Relaxed structures from a DFT study of Zn on Al's site near the interface of amorphous Al2O3 on amorphous InGa3Zn2O8

They can include metastable forms and reference structures, such as a clean host or a free molecule. Learned potentials proposed many of the starting structures, and made any amorphous part.

A periodic cell (Al51Ga30In10O158Zn21, charge -1), relaxed in HSE06:
270
Lattice="11 0 0 0 11 0 0 0 25.3497" pbc="T T T"
Ga 8.379 3.999 0.248
O 7.839 9.358 0.242
O 0.282 9.934 0.284
In 2.542 3.874 0.4
Zn 7.347 0.26 0.542
Zn 3.612 0.704 0.683
O 5.626 7.19 0.724
Ga 5.555 5.24 0.948
Ga 9.583 9.116 0.938
Ga 3.4 7.3 0.995
O 8.959 5.548 1.124
O 5.814 3.187 1.191
O 3.71 5.447 1.177
O 1.518 7.787 1.221
In 0.005 6.214 1.27
O 8.985 2.901 1.605
O 3.032 2.313 1.709
Zn 10.941 2.896 1.674
O 0.385 0.995 1.799
O 3.293 10.169 1.781
Zn 1.448 9.736 1.9
O 6.29 0.363 2.188
O 9.007 10.519 2.177
O 9.893 7.808 2.346
O 0.629 4.511 2.449
Ga 6.076 2.109 2.611
O 3.941 7.828 2.747
O 6.019 5.512 2.789
Zn 8.326 6.429 2.775
O 7.261 8.008 3.118
Ga 10.3 0.382 3.155
Zn 8.709 3.686 3.296
Ga 5.625 7.293 3.286
In 7.312 10.021 3.446
Ga 2.845 2.031 3.48
Ga 3.873 9.915 3.477
O 0.397 9.851 3.629
O 4.682 2.558 3.869
Zn 4.776 4.589 3.889
O 7.299 2.451 3.955
O 0.975 6.764 3.952
Ga 10.726 8.102 3.977
Ga 1.26 4.851 4.121
O 2.901 0.385 4.197
O 10.018 1.829 4.315
O 8.709 5.255 4.32
Zn 2.836 7.158 4.295
O 5.448 9.784 4.397
O 1.783 2.974 4.604
O 3.12 5.226 4.687
O 2.985 8.936 5.027
O 8.608 10.678 4.979
O 5.153 7.23 5.132
Zn 1.62 10.345 5.135
Ga 8.32 1.524 5.228
Ga 5.502 2.477 5.565
O 5.919 4.281 5.626
O 10.039 8.031 5.653
Zn 10.723 2.912 5.872
O 0.539 4.706 5.866
Ga 4.646 8.859 5.957
O 6.663 1.193 6.157
In 7.818 4.989 6.213
Zn 4.816 5.876 6.404
O 8.772 2.869 6.516
In 2.462 3.868 6.529
Zn 10.752 6.349 6.604
In 9.118 9.577 6.715
O 0.594 10.301 6.719
O 4.072 2.458 6.751
O 4.56 10.443 6.994
O 7.101 9.181 7.253
Ga 6.325 10.829 7.386
O 0.975 2.478 7.466
O 9.184 5.742 7.485
O 1.327 7.07 7.513
O 3.646 5.099 7.745
O 6.311 6.025 7.662
Zn 1.512 0.611 7.775
O 4.232 8.049 7.776
Ga 0.862 8.763 7.802
O 8.865 0.266 8.105
Ga 4.455 1.922 8.457
In 8.045 2.223 8.49
O 10.119 8.859 8.493
O 6.131 1.162 8.722
Zn 2.883 6.707 8.716
Ga 3.877 9.779 8.659
In 6.179 7.828 8.786
O 3.162 0.732 8.882
Ga 5.436 4.84 8.936
O 2.057 9.517 8.928
O 7.116 3.994 9.058
Ga 0.374 2.744 9.228
Zn 8.774 5.132 9.247
O 9.655 3.224 9.547
O 5.478 9.695 9.648
O 0.264 0.879 9.716
O 4.486 3.302 9.659
Ga 9.599 10.953 9.81
O 1.601 3.96 9.866
Ga 9.5 7.917 9.934
O 4.852 6.301 9.971
O 7.78 7.322 9.983
Zn 1.944 0.044 10.365
O 10.059 6.241 10.385
Zn 6.3 0.243 10.577
O 8.223 1.022 10.583
O 2.103 6.908 10.656
Ga 3.081 3.349 10.838
O 9.789 9.483 11.004
In 0.72 5.4 11.215
O 2.984 9.795 11.357
O 2.45 1.745 11.513
In 9.167 2.605 11.693
Zn 7.842 6.318 11.752
Ga 4.435 6.366 11.773
Ga 2.198 8.278 11.917
O 5.327 1.018 12.08
O 10.986 3.552 12.083
O 8.192 4.454 12.138
O 3.569 4.661 12.052
O 6.077 6.913 12.415
Zn 3.689 0.142 12.547
O 10.304 1.059 12.818
Ga 1.08 1.531 12.796
Ga 9.857 9.109 12.86
O 3.503 7.469 12.991
O 8.5 7.852 12.971
O 0.627 8.33 13.006
O 0.651 5.658 13.309
Ga 6.202 1.852 13.423
O 1.982 0.057 13.521
Ga 6.742 8.243 13.548
O 8.043 2.098 13.616
O 6.008 3.662 13.684
Zn 4.134 4.128 13.781
Al 7.837 4.091 13.829
O 6.572 10.037 13.792
Al 0.163 4.066 13.861
O 1.388 2.791 14.033
Al 0.71 7.072 14.295
O 9.72 10.027 14.447
Ga 9.455 0.943 14.579
O 9.537 4.012 14.589
O 7.513 5.612 14.786
Al 3.76 7.51 14.835
O 4.216 5.71 15.015
O 5.533 1.358 15.129
O 5.784 7.615 15.094
O 3.411 9.312 15.099
Al 2.049 10.482 15.158
O 2.109 6.822 15.274
O 10.341 7.294 15.348
Al 6.496 10.839 15.33
O 3.328 3.437 15.515
Al 5.893 5.794 15.615
Al 8.773 6.511 15.745
Al 1.519 2.522 15.81
O 0.855 4.307 15.834
Al 2.554 5.141 15.848
O 8.086 0.379 15.912
O 10.574 1.911 15.865
O 2.344 0.969 16.044
Al 9.979 9.011 15.961
O 0.715 9.664 16.031
O 8.289 8.236 16.091
Al 4.825 2.697 16.178
Al 9.85 3.557 16.369
O 5.857 4.128 16.466
O 5.773 9.798 16.524
Al 6.625 8.214 16.747
Al 4.11 9.358 16.751
O 8.158 2.871 16.948
O 9.042 5.178 16.914
O 4.091 7.642 16.999
O 6.746 6.375 17.154
Al 7.371 4.418 17.346
Al 8.041 1.212 17.482
O 2.645 5.309 17.589
O 2.951 10.212 17.631
O 4.402 1.959 17.679
O 1.633 2.59 17.746
Al 1.204 9.641 17.764
Al 2.769 1.044 17.916
Al 2.925 6.977 18.141
O 10.274 9.152 18.089
O 10.42 3.492 18.17
O 1.478 7.977 18.226
O 6.624 0.611 18.329
Al 1.275 4.352 18.337
O 9.46 0.84 18.465
Al 0.019 1.822 18.512
O 6.897 8.518 18.474
O 0.988 0.232 18.561
O 0.213 5.758 18.552
Al 9.542 5.104 18.881
Al 7.318 6.818 18.935
Al 10.831 7.458 18.938
O 9.07 6.903 18.988
O 7.581 4.79 19.053
Al 5.239 1.563 19.232
Al 9.551 10.283 19.344
Al 6.443 10.039 19.408
O 4.766 9.336 19.611
O 3.454 0.958 19.665
O 3.542 6.788 19.758
O 1.985 4.249 20.04
O 6.035 6.405 20.091
O 0.574 1.913 20.214
O 6.092 2.863 20.181
O 8.053 10.111 20.205
Al 1.089 0.17 20.461
Al 6.255 4.658 20.543
O 5.74 0.422 20.587
O 9.784 4.835 20.599
Al 4.985 7.821 20.609
O 2.189 9.752 20.588
O 0.252 7.519 20.661
Al 3.876 10.491 20.655
Al 3.026 5.494 20.815
O 10.536 10.354 20.768
Al 1.363 3.06 21.227
O 4.451 4.592 21.387
Al 0.096 5.837 21.502
Al 1.796 8.167 21.532
O 6.357 8.593 21.508
Al 6.709 1.687 21.572
O 8.388 2.345 21.945
O 1.862 6.252 21.899
O 3.672 8.18 21.876
Al 7.672 9.62 21.882
O 7.301 4.876 22.033
Al 9.031 4.237 22.105
O 0.314 4.013 22.214
O 1.092 0.441 22.252
O 2.726 2.508 22.281
O 3.965 10.954 22.469
Al 10.704 10.247 22.604
O 7.043 0.098 22.735
Al 4.226 3.386 22.66
O 9.171 9.128 22.736
O 5.706 2.447 22.848
O 9.852 6.054 22.779
Al 2.55 0.859 23.036
O 0.889 8.862 23.038
Al 6.676 5.776 23.425
O 5.098 6.393 23.427
Al 9.332 7.521 23.54
Al 4.272 7.892 23.48
Al 5.427 10.796 23.488
Al 8.827 1.833 23.6
O 10.108 0.616 23.919
O 9.241 3.633 23.928
O 7.658 7.143 24.004
Zn 0.178 4.163 24.077
O 5.447 9.131 24.112
O 4.137 3.47 24.425
O 2.952 8.011 24.642
O 2.187 0.551 24.693
Al 5.792 2.581 24.752
O 6.716 4.624 24.838
Al 1.121 8.413 24.79
O 5.216 0.825 24.918
O 7.572 1.906 24.855
O 10.334 7.749 24.993
Al 6.641 8.187 25.041
O 1.178 5.354 25.136
O 0.705 2.641 25.209
Al 0.498 0.807 25.267

A periodic cell (Al51Ga30In10O158Zn21, charge -1), relaxed in HSE06:
270
Lattice="11 0 0 0 11 0 0 0 25.3497" pbc="T T T"
Ga 8.38 4.035 0.256
O 7.835 9.375 0.271
In 2.536 3.903 0.391
O 0.094 10.157 0.42
Zn 7.463 0.31 0.646
Zn 3.608 0.716 0.692
O 5.608 7.165 0.674
Ga 9.592 9.19 0.92
Ga 5.558 5.21 0.955
Ga 3.517 7.297 0.982
O 1.588 7.763 1.15
O 5.821 3.2 1.185
O 3.705 5.421 1.176
O 9.001 5.557 1.177
In 10.998 6.312 1.371
O 8.942 2.934 1.625
O 3.091 2.342 1.696
Zn 10.874 3.053 1.689
Zn 1.451 9.663 1.677
O 0.406 1.224 1.837
O 3.282 10.163 1.761
O 6.221 0.37 2.183
O 8.932 10.639 2.196
O 0.817 4.59 2.325
O 9.856 7.892 2.359
Ga 5.999 2.111 2.614
O 3.959 7.826 2.747
O 6.003 5.532 2.796
Zn 8.319 6.475 2.798
Ga 10.319 0.458 3.089
O 7.237 8.038 3.115
Zn 8.594 3.701 3.315
Ga 2.8 2.046 3.443
Ga 5.622 7.305 3.353
Ga 3.841 9.941 3.464
In 7.275 10.056 3.46
O 0.39 9.915 3.569
O 4.637 2.592 3.874
Zn 4.745 4.611 3.89
O 0.913 6.796 3.865
O 7.239 2.435 3.961
Ga 10.711 8.197 3.974
Ga 1.271 4.88 4.086
O 2.899 0.419 4.194
Zn 2.778 7.193 4.241
O 9.977 1.841 4.331
O 8.667 5.272 4.33
O 5.408 9.788 4.399
O 1.755 3.014 4.565
O 3.094 5.279 4.677
O 2.945 8.949 5.005
O 8.538 10.677 5.024
Zn 1.582 10.382 5.089
Ga 8.29 1.524 5.236
O 5.154 7.246 5.172
Ga 5.469 2.494 5.562
O 5.882 4.3 5.627
O 10.042 8.07 5.653
O 0.508 4.739 5.814
Zn 10.674 2.95 5.857
Ga 4.594 8.87 5.958
O 6.625 1.215 6.174
In 7.779 5.001 6.233
Zn 4.774 5.89 6.425
O 8.731 2.889 6.517
In 2.424 3.886 6.516
Zn 10.724 6.37 6.584
O 4.034 2.471 6.748
In 9.085 9.587 6.731
O 0.601 10.326 6.706
O 4.525 10.446 7
O 7.076 9.191 7.282
O 0.942 2.508 7.449
Ga 6.291 10.836 7.381
O 9.167 5.759 7.482
O 1.3 7.087 7.491
Zn 1.508 0.643 7.747
O 3.597 5.108 7.746
O 6.284 6.024 7.673
O 4.203 8.049 7.78
Ga 0.848 8.785 7.781
O 8.859 0.281 8.108
Ga 4.43 1.927 8.449
In 8.023 2.223 8.495
O 10.107 8.874 8.491
O 6.104 1.161 8.728
Zn 2.84 6.716 8.713
Ga 3.852 9.776 8.668
In 6.156 7.832 8.797
O 3.132 0.742 8.876
O 2.037 9.507 8.937
Ga 5.427 4.841 8.951
O 7.106 3.999 9.064
Ga 0.359 2.749 9.224
Zn 8.77 5.132 9.244
O 9.64 3.228 9.547
O 0.252 0.888 9.712
O 4.47 3.306 9.654
O 5.447 9.692 9.661
Ga 9.592 10.954 9.809
O 1.589 3.957 9.869
Ga 9.491 7.921 9.929
O 4.848 6.301 9.981
O 7.771 7.328 9.983
Zn 1.921 0.037 10.357
O 10.046 6.243 10.388
Zn 6.286 0.239 10.575
O 8.213 1.017 10.585
O 2.082 6.903 10.652
Ga 3.07 3.347 10.84
O 9.791 9.482 11.004
In 0.705 5.397 11.219
O 2.966 9.793 11.355
O 2.45 1.738 11.516
In 9.167 2.592 11.694
Zn 7.854 6.309 11.75
Ga 4.447 6.354 11.784
Ga 2.197 8.268 11.915
O 5.326 1.008 12.087
O 10.986 3.542 12.082
O 8.2 4.443 12.144
O 3.574 4.651 12.056
O 6.089 6.899 12.422
Zn 3.685 0.137 12.538
O 10.31 1.048 12.816
Ga 1.086 1.519 12.802
Ga 9.866 9.098 12.857
O 3.506 7.46 12.988
O 8.511 7.839 12.969
O 0.632 8.313 13.011
O 0.65 5.642 13.319
Ga 6.21 1.832 13.43
O 1.989 0.049 13.529
O 8.051 2.079 13.621
Ga 6.756 8.232 13.553
O 6.02 3.644 13.687
Zn 4.146 4.108 13.781
Al 7.846 4.076 13.833
O 6.589 10.026 13.799
Al 0.161 4.047 13.854
O 1.391 2.782 14.04
Al 0.717 7.057 14.303
O 9.73 10.012 14.445
Ga 9.464 0.925 14.58
O 9.546 3.987 14.596
O 7.527 5.597 14.788
Al 3.77 7.492 14.835
O 4.23 5.692 15.013
O 5.548 1.341 15.138
O 5.795 7.6 15.095
O 3.418 9.292 15.104
Al 2.061 10.468 15.163
O 2.121 6.797 15.275
Al 6.513 10.823 15.34
O 10.351 7.278 15.36
O 3.341 3.416 15.516
Al 5.906 5.779 15.616
Al 1.523 2.497 15.818
Al 8.781 6.496 15.758
O 8.105 0.355 15.925
O 10.587 1.886 15.863
O 0.868 4.279 15.87
Al 2.57 5.117 15.851
Al 9.987 9 15.962
O 0.723 9.657 16.033
O 2.361 0.953 16.052
O 8.299 8.224 16.092
Al 4.837 2.678 16.185
Al 9.864 3.526 16.376
O 5.87 4.111 16.467
O 5.784 9.781 16.528
Al 6.636 8.2 16.751
Al 4.122 9.339 16.754
O 9.053 5.147 16.913
O 8.172 2.841 16.958
O 4.112 7.622 16.999
O 6.766 6.36 17.15
Al 7.384 4.388 17.347
Al 8.063 1.182 17.5
O 2.67 5.281 17.593
O 2.964 10.195 17.634
O 4.42 1.941 17.689
O 1.643 2.557 17.766
Al 1.218 9.626 17.765
Al 2.788 1.024 17.931
Al 2.941 6.955 18.132
O 10.291 9.134 18.093
O 10.431 3.459 18.186
O 1.496 7.954 18.195
O 6.643 0.584 18.341
Al 1.279 4.328 18.314
O 9.481 0.815 18.49
O 0.22 5.737 18.508
O 6.919 8.5 18.479
O 1.002 0.204 18.586
Al 0.039 1.794 18.551
Al 9.556 5.088 18.863
Al 7.337 6.798 18.93
Al 10.851 7.436 18.903
O 7.598 4.771 19.049
O 9.088 6.887 18.968
Al 5.26 1.536 19.24
Al 6.468 10.015 19.424
Al 9.583 10.254 19.369
O 4.79 9.317 19.611
O 3.477 0.933 19.674
O 3.544 6.768 19.754
O 1.959 4.228 20.039
O 6.053 6.381 20.082
O 6.129 2.834 20.182
O 8.079 10.1 20.221
O 0.583 1.86 20.264
Al 1.108 0.115 20.49
Al 6.281 4.633 20.542
O 5.754 0.398 20.601
O 9.798 4.845 20.585
O 0.303 7.477 20.616
Al 5.017 7.799 20.598
O 2.221 9.708 20.577
Al 3.9 10.466 20.67
Al 3.04 5.454 20.789
O 10.568 10.283 20.798
Al 1.349 3.05 21.244
O 4.458 4.542 21.343
Al 0.105 5.837 21.471
Al 1.843 8.117 21.497
O 6.392 8.582 21.502
Al 6.723 1.669 21.583
O 1.885 6.196 21.901
O 3.71 8.159 21.854
Al 7.697 9.621 21.899
O 8.41 2.335 21.952
O 7.358 4.851 22.014
Al 9.074 4.168 22.073
O 0.257 3.975 22.219
O 1.142 0.312 22.293
O 2.713 2.496 22.293
O 3.972 10.942 22.492
O 7.051 0.095 22.743
Al 4.23 3.378 22.652
Al 10.777 10.147 22.658
O 5.718 2.452 22.848
O 9.922 6.088 22.796
O 9.196 9.14 22.778
O 0.92 8.65 23.048
Al 2.56 0.851 23.074
O 5.179 6.343 23.298
Al 6.753 5.758 23.407
Al 4.373 7.838 23.423
Al 5.441 10.789 23.508
Al 8.841 1.858 23.62
Al 9.365 7.535 23.575
O 10.153 0.716 23.934
O 9.237 3.666 23.944
O 7.692 7.141 24.025
Zn 0.136 4.383 24.061
O 5.476 9.111 24.104
O 4.141 3.503 24.414
Al 1.242 7.651 24.599
O 3.068 7.79 24.576
O 2.143 0.684 24.738
Al 5.788 2.566 24.749
O 6.742 4.646 24.849
O 5.179 0.841 24.902
O 7.571 1.903 24.864
O 1.125 5.76 24.942
O 10.342 7.774 25.03
Al 6.668 8.192 25.057
O 0.724 2.884 25.223
Al 0.459 0.916 25.314

A periodic cell (Al51Ga30In10O158Zn21, charge +1), relaxed in HSE06:
270
Lattice="11 0 0 0 11 0 0 0 25.3497" pbc="T T T"
Ga 8.328 3.975 0.222
O 7.836 9.351 0.22
O 0.265 9.96 0.296
In 2.445 3.895 0.383
O 5.586 7.125 0.647
Zn 3.53 0.727 0.719
Zn 7.474 0.287 0.755
Ga 9.564 9.123 0.946
Ga 5.487 5.205 0.963
Ga 3.373 7.293 1.023
O 8.952 5.529 1.096
O 5.744 3.178 1.199
O 3.641 5.436 1.185
In 10.992 6.239 1.315
O 1.495 7.806 1.25
O 8.911 2.881 1.578
Zn 10.867 2.924 1.635
O 2.935 2.339 1.701
O 0.301 1.036 1.761
O 3.262 10.15 1.762
Zn 1.412 9.774 1.924
O 8.934 10.566 2.144
O 6.222 0.352 2.233
O 9.839 7.83 2.344
O 0.649 4.5 2.393
Ga 6 2.107 2.628
Zn 8.28 6.427 2.739
O 3.928 7.827 2.75
O 5.97 5.512 2.788
Ga 10.238 0.42 3.145
O 7.207 8.015 3.065
Zn 8.657 3.679 3.28
Ga 5.592 7.281 3.336
Ga 2.784 2.046 3.476
Ga 3.839 9.908 3.465
In 7.252 10.008 3.497
O 0.327 9.885 3.61
O 7.243 2.465 3.938
O 4.615 2.564 3.87
Zn 4.723 4.592 3.894
O 0.914 6.758 3.882
Ga 10.685 8.118 3.97
Ga 1.22 4.842 4.102
O 2.85 0.382 4.152
O 9.956 1.881 4.277
O 8.668 5.264 4.282
Zn 2.773 7.157 4.279
O 5.393 9.768 4.418
O 1.723 2.975 4.606
O 3.065 5.235 4.672
O 8.6 10.703 4.944
O 2.927 8.932 5.006
Zn 1.578 10.362 5.116
Ga 8.269 1.546 5.21
O 5.117 7.227 5.155
Ga 5.448 2.481 5.565
O 5.877 4.282 5.613
O 10.005 8.052 5.639
O 0.493 4.726 5.843
Zn 10.678 2.929 5.865
Ga 4.571 8.853 5.968
O 6.613 1.181 6.12
In 7.783 5.008 6.18
Zn 4.784 5.861 6.411
O 8.72 2.889 6.49
In 2.411 3.883 6.532
Zn 10.719 6.369 6.588
O 4.022 2.462 6.748
In 9.091 9.603 6.695
O 0.581 10.329 6.709
O 4.5 10.447 6.993
O 7.077 9.198 7.232
O 0.936 2.49 7.449
Ga 6.269 10.829 7.361
O 9.145 5.768 7.456
O 1.296 7.094 7.48
O 6.293 6.015 7.65
O 3.607 5.103 7.741
Zn 1.516 0.635 7.752
O 4.202 8.053 7.774
Ga 0.846 8.789 7.783
O 8.863 0.291 8.066
Ga 4.43 1.933 8.45
In 8.015 2.227 8.456
O 10.095 8.884 8.459
O 6.109 1.166 8.696
Zn 2.859 6.723 8.668
Ga 3.847 9.786 8.672
In 6.165 7.832 8.761
O 3.134 0.754 8.896
Ga 5.44 4.842 8.941
O 2.029 9.526 8.934
O 7.108 3.992 9.082
Ga 0.356 2.746 9.22
Zn 8.765 5.12 9.205
O 9.629 3.22 9.502
O 5.46 9.695 9.632
O 0.25 0.892 9.72
O 4.487 3.308 9.656
O 1.617 3.951 9.826
Ga 9.596 10.95 9.759
Ga 9.474 7.913 9.874
O 4.88 6.313 9.961
O 7.758 7.337 9.978
O 10.041 6.244 10.342
Zn 1.916 0.067 10.365
Zn 6.29 0.235 10.55
O 8.214 0.997 10.562
O 2.115 6.93 10.602
Ga 3.083 3.354 10.83
O 9.793 9.477 10.948
In 0.737 5.428 11.11
O 2.984 9.83 11.344
O 2.465 1.768 11.565
In 9.132 2.589 11.63
Zn 7.855 6.301 11.721
Ga 4.47 6.366 11.75
O 10.962 3.554 11.932
Ga 2.222 8.292 11.861
O 3.582 4.678 12.031
O 5.344 1.013 12.073
O 8.218 4.447 12.166
O 6.1 6.872 12.447
Zn 3.693 0.16 12.542
O 10.325 1.137 12.834
Ga 9.873 9.077 12.765
Ga 1.115 1.531 12.851
O 3.526 7.482 12.948
O 8.524 7.826 12.954
O 0.651 8.311 12.953
O 0.672 5.618 13.233
Ga 6.223 1.841 13.41
Ga 6.774 8.226 13.539
O 1.984 0.046 13.552
O 8.062 2.112 13.623
Al 0.062 4.043 13.632
O 6.025 3.646 13.732
Zn 4.168 4.16 13.746
Al 7.852 4.074 13.849
O 6.594 10.013 13.802
O 1.296 2.874 14.07
Al 0.753 7.028 14.207
O 9.743 10.035 14.328
Ga 9.469 0.965 14.559
O 9.592 4.044 14.605
O 7.553 5.575 14.842
Al 3.782 7.496 14.773
O 4.272 5.725 15.011
O 5.573 1.345 15.114
O 5.858 7.61 15.124
O 3.402 9.268 15.113
O 2.137 6.784 15.214
O 10.371 7.258 15.239
Al 2.034 10.446 15.189
Al 6.525 10.829 15.329
O 3.351 3.442 15.467
Al 5.933 5.802 15.657
Al 8.835 6.479 15.74
Al 9.995 8.976 15.739
Al 1.505 2.512 15.829
Al 2.62 5.14 15.845
O 8.131 0.361 15.902
O 10.586 1.9 15.892
O 2.343 0.953 16.02
Al 4.873 2.72 16.116
O 8.376 8.22 16.119
O 0.654 9.649 16.086
O 0.922 4.293 16.16
Al 9.929 3.573 16.383
O 5.888 4.149 16.519
O 5.812 9.796 16.55
Al 4.137 9.344 16.745
Al 6.679 8.209 16.764
O 8.203 2.881 16.941
O 9.144 5.209 16.975
O 4.21 7.647 17.063
O 6.854 6.368 17.209
Al 7.437 4.433 17.363
Al 8.105 1.208 17.468
O 4.44 1.929 17.582
O 2.757 5.352 17.57
O 2.942 10.18 17.615
O 1.648 2.504 17.752
Al 1.175 9.589 17.831
Al 2.796 1.02 17.878
O 10.422 3.452 18.208
Al 1.353 4.331 18.168
Al 3.035 6.978 18.172
O 1.551 7.912 18.244
O 6.679 0.604 18.337
O 10.396 9.05 18.402
O 9.482 0.784 18.496
Al 0.048 1.786 18.505
O 7.035 8.528 18.489
O 1.006 0.206 18.613
O 0.292 5.654 18.838
Al 9.616 5.001 18.946
Al 7.441 6.835 18.99
Al 5.273 1.573 19.119
O 7.703 4.744 19.105
Al 10.976 7.41 19.098
O 9.197 6.783 19.322
Al 6.499 10.04 19.377
Al 9.565 10.246 19.43
O 3.556 1.01 19.599
O 4.834 9.337 19.67
O 2.247 4.118 19.793
O 3.595 6.772 19.818
O 6.119 2.867 20.086
O 6.095 6.413 20.061
O 0.578 1.938 20.234
O 8.047 10.088 20.289
Al 1.06 0.234 20.506
Al 6.239 4.667 20.487
O 5.756 0.427 20.6
Al 4.995 7.795 20.649
O 2.289 9.936 20.589
Al 3.989 10.613 20.642
Al 3.137 5.351 20.709
O 9.739 4.166 20.786
O 0.705 7.488 20.796
O 10.562 10.332 20.846
Al 1.483 3.166 21.029
O 4.564 4.527 21.313
O 0.019 4.261 21.442
Al 6.519 1.765 21.489
O 6.325 8.513 21.624
Al 1.918 8.556 21.596
Al 0.457 6.039 21.773
O 3.613 8.138 21.933
Al 7.655 9.521 21.929
O 8.204 2.122 22.004
O 7.237 4.824 22.015
O 2.054 5.436 22.081
Al 8.663 3.833 22.204
O 1.071 0.453 22.304
O 2.651 2.578 22.263
O 3.97 10.998 22.484
Al 4.158 3.478 22.684
O 9.18 9.082 22.737
Al 10.691 10.251 22.66
O 5.617 2.451 22.839
O 10.101 6.201 22.797
O 7.083 10.984 22.912
Al 2.534 0.923 23.053
O 0.936 8.921 23.087
O 5.059 6.322 23.339
Al 6.643 5.747 23.439
Al 8.391 1.179 23.526
Al 4.257 7.82 23.529
Al 9.339 7.521 23.592
Al 5.369 10.754 23.589
O 9.978 0.484 23.902
O 9.162 3.775 23.87
O 7.658 7.097 23.998
Zn 10.946 4.312 24.132
O 5.402 9.083 24.153
O 4.07 3.487 24.437
O 2.131 0.616 24.7
O 2.92 7.967 24.657
Al 5.702 2.565 24.781
O 6.658 4.574 24.823
O 5.101 0.845 24.929
O 7.498 1.843 24.878
Al 1.116 8.433 24.85
O 10.332 7.777 25.028
O 0.578 2.689 25.105
O 1.111 5.396 25.079
Al 6.641 8.165 25.062
Al 0.434 0.84 25.252
